Crystal	Space group	Case	Theory	Remark	Result
Ga$_{2}$AlSb$_{3}$	Imm2	[100] axis strained uniaxially by +3%	PBE	doubtful	strain energy per atom 5.722 meV per atom
2H-WSe$_{2}$	P6$_{3}$/mmc	biaxially strained by -3.6% in the (0001) plane	GFN1-xTB (tight binding)	-	strain energy per atom 33.22 meV per atom; ⟨σ$_{∥}$⟩ (tension positive) -8.414 GPa
RuIn$_{3}$	P4$_{2}$/mnm	[001] axis strained uniaxially by +1.5%	PET-OMAD-S (machine-learned potential)	-	strain energy per atom 1.161 meV per atom; σ (uniaxial, tension positive) 1.140 GPa
H	I4/mmm	+2.4% uniaxial strain along [001], other dimensions held	rev-vdW-DF2	-	strain energy per atom -0.458 meV per atom; σ (uniaxial, tension positive) 0.029 GPa